Simulation summary

We ran at 0 K, r2SCAN on CuYSeS [P3m1] and found that its largest clamped electro-optic coefficient is 4.63 pm/V, its constant-strain EO figure of merit n³r in the most favorable direction is 108.6 pm/V and its maximum clamped n³r/ε (ε along the applied field) is 6.99 pm/V.
When AgCu2Sc3S6 [P31m] is calculated with at 0 K, r2SCAN, the largest clamped electro-optic coefficient is 4.30 pm/V, the constant-strain EO figure of merit n³r in the most favorable direction is 110.7 pm/V and the maximum clamped n³r/ε (ε along the applied field) is 9.65 pm/V.